Calculated properties

crystal & case & functional & remark & result \\
\hline
HCHO on Ir(111) in the presence of preadsorbed EtCp (1.9 ligands/nm²) & lateral cell area: 1.61 nm² & rev-vdW-DF2 & this method missed its lab check on clean surfaces & adsorption energy, with more negative values meaning stronger binding -1.01 eV \\
adsorbed (CH3)2NNH2 on Ru(0001) with preadsorbed CH3 at 5.9 per nm² & surface cell area 1.02 nm² & RPBE//rev-vdW-DF2 & the same calculation in rev-vdW-DF2 missed its lab check on clean surfaces & adsorption energy, with more negative values meaning stronger binding 0.14 eV; adsorption energy relative to that on the clean surface (positive = destabilized) 0.63 eV \\